Computed values

ωB97M-V//ωB97X-D3(BJ) gives the gas-phase DEA pathway of NbF5(NH3) with NbF5⁻ as the ionic fragment and NH3 as the neutral fragment (remark: not checked against measurements) a thermodynamic threshold energy at 0 K of -0.77 eV.
B2GP-PLYP-D3(BJ)//ωB97X-D3(BJ) predicts that the gas-phase dissociative ionization e⁻ + nBu → CH3CH2CH2CH⁺ (rearranged) + H + 2 e⁻ (parent molecule: butyl radical) (remark: not checked against measurements) has a thermodynamic threshold energy at 0 K of 10.73 eV.
B2GP-PLYP-D3(BJ)//ωB97X-D3(BJ) gives the gas-phase DI process e⁻ + Ni(CO)3(NH3) → 2e⁻ + Ni(CO)3⁺ + NH3 (remark: not checked against measurements; the double hybrid and the other functionals disagree) a thermodynamic threshold energy at 0 K of 10.60 eV.
B2GP-PLYP-D3(BJ)//ωB97X-D3(BJ) predicts that the dissociative (e,2e) ionization of gas-phase W(CO)(PH3) to PH3⁺ and neutral W(CO) (remark: not checked against measurements; a ground state's spin is unsure) has a thermodynamic threshold energy at 0 K of 11.51 eV.
r²SCAN-D4//ωB97X-D3(BJ) predicts that the gas-phase dissociative ionization e⁻ + InH2Me → InHMe⁺ + H + 2 e⁻ (remark: not checked against measurements) has a thermodynamic threshold energy at 0 K of 9.22 eV.
ωB97M-V//ωB97X-D3(BJ) gives the gas-phase dissociative ionization e⁻ + HfMe3 → HfMe2⁺ + CH3 + 2 e⁻ (remark: not checked against measurements) a thermodynamic threshold energy at 0 K of 9.50 eV.
r²SCAN-D4//ωB97X-D3(BJ) predicts that the dissociative (e,2e) reaction of gas-phase Hf(SiCl3)Cl3 leading to neutral Hf(SiCl3)Cl2 and the Cl⁺ ion (remark: not checked against measurements) has a thermodynamic threshold energy at 0 K of 18.50 eV.
r²SCAN-D4//ωB97X-D3(BJ) gives the gas-phase electron–ZnFBr collision process yielding the ZnBr⁺ fragment ion, a neutral F atom and 2 free electrons (remark: not checked against measurements) a thermodynamic threshold energy at 0 K of 13.97 eV.
ωB97M-V//ωB97X-D3(BJ) gives the electron-induced dipolar dissociation of gaseous CHF2CN into CHF2⁺ and CN⁻ (parent molecule: difluoroacetonitrile) (remark: not checked against measurements) a thermodynamic threshold energy at 0 K of 9.48 eV.
ωB97M-V//ωB97X-D3(BJ) gives the gas-phase dissociative electron attachment e⁻ + Ni(EtCp)H → Ni(EtCp) + H⁻ (remark: not checked against measurements) a thermodynamic threshold energy at 0 K of 2.06 eV.
B2GP-PLYP-D3(BJ)//ωB97X-D3(BJ) predicts that the dissociation of an isolated HfCl3(NCO) molecule into HfCl2(NCO) and Cl⁻ upon capture of a free electron (remark: not checked against measurements) has a thermodynamic threshold energy at 0 K of 1.80 eV.
B2GP-PLYP-D3(BJ)//ωB97X-D3(BJ) predicts that the polar dissociation of an isolated IrBr4 molecule to IrBr3⁺ and Br⁻ by electron impact (remark: not checked against measurements; a ground state's spin is unsure) has a thermodynamic threshold energy at 0 K of 7.70 eV.
PBE0-D3(BJ)//ωB97X-D3(BJ) gives the gas-phase dissociative ionization e⁻ + nBuSH → CH3CH2CH2CH2S⁺ (rearranged) + H + 2 e⁻ (parent molecule: 1-butanethiol) (remark: not checked against measurements) a thermodynamic threshold energy at 0 K of 9.62 eV.
r²SCAN-D4//ωB97X-D3(BJ) gives the gas-phase ion-pair formation e⁻ + In(OiPr) → In⁺ + OiPr⁻ + e⁻ (remark: not checked against measurements) a thermodynamic threshold energy at 0 K of 7.61 eV.
PBE0-D3(BJ)//ωB97X-D3(BJ) gives the gas-phase dissociative electron attachment e⁻ + SiCpF2 → SiF2⁻ + Cp (remark: not checked against measurements) a thermodynamic threshold energy at 0 K of 0.71 eV.
r²SCAN-D4//ωB97X-D3(BJ) predicts that the gas-phase dissociative electron attachment e⁻ + Bi(OtBu) → Bi⁻ + OtBu (remark: not checked against measurements) has a thermodynamic threshold energy at 0 K of 1.11 eV.
r²SCAN-D4//ωB97X-D3(BJ) gives the gas-phase dissociative electron attachment e⁻ + GaCl2(NH2) → GaCl(NH2)⁻ + Cl (remark: not checked against measurements) a thermodynamic threshold energy at 0 K of 2.11 eV.
ωB97M-V//ωB97X-D3(BJ) gives the gas-phase dissociative ionization e⁻ + c-C4H3F5 → C4H2F5⁺ (SMILES FC1[CH]C(F)(F)C1(F)F) (rearranged) + H + 2 e⁻ (parent molecule: 1,1,2,2,3-pentafluorocyclobutane) a thermodynamic threshold energy at 0 K of 12.43 eV.
CCSD(T)//ωB97X-D3(BJ) gives the gas-phase dissociative electron attachment e⁻ + GeH3(SiMe3) → GeH3⁻ + SiMe3 (remark: not checked against measurements) a thermodynamic threshold energy at 0 K of 1.65 eV.
r²SCAN-D4//ωB97X-D3(BJ) gives the gas-phase dissociative electron attachment e⁻ + Si(OH)(OEt) → Si(OH) + OEt⁻ (remark: not checked against measurements) a thermodynamic threshold energy at 0 K of 3.04 eV.
PBE0-D3(BJ)//ωB97X-D3(BJ) predicts that the gas-phase dissociative electron attachment e⁻ + MoO2(OMe)2 → MoO2(OMe)⁻ + OCH3 (remark: not checked against measurements) has a thermodynamic threshold energy at 0 K of 2.33 eV.
PBE0-D3(BJ)//ωB97X-D3(BJ) predicts that the gas-phase dissociative ionization e⁻ + CoCp(CO)(N2) → CoCp(N2)⁺ + CO + 2 e⁻ (remark: not checked against measurements; a ground state's spin is unsure) has a thermodynamic threshold energy at 0 K of 8.04 eV.
B2GP-PLYP-D3(BJ)//ωB97X-D3(BJ) gives the gas-phase dissociative ionization e⁻ + GeMe3(NSi2H6) → GeMe2(NSi2H6)⁺ + CH3 + 2 e⁻ (remark: not checked against measurements) a thermodynamic threshold energy at 0 K of 9.41 eV.
r²SCAN-D4//ωB97X-D3(BJ) gives the gas-phase dissociative electron attachment e⁻ + Si(NMe2)3 → Si(NMe2)2 + NMe2⁻ (remark: not checked against measurements) a thermodynamic threshold energy at 0 K of 1.63 eV.